Simulation summary

formula & case & theory & interatomic distance of the shorter of the two new O-H bonds after the reaction [Å] & final-state O–H bond length (longer of the two bonds formed) [Å] \\
\hline
OH-terminated α-cristobalite SiO$_2$(101), 4.9 single SiOH/nm² & reaction O-AlMe(OiPr)* → O-AlMe(OH)* + MeCH=CH2 (alkene elimination; following O-H* + AlMe2(OiPr) → O-AlMe(OiPr)* + CH4; the grafted Al is bonded to one O and one OH of the surface), 1.63 nm² surface cell & r2SCAN+rVV10 & 0.96 & 0.96 \\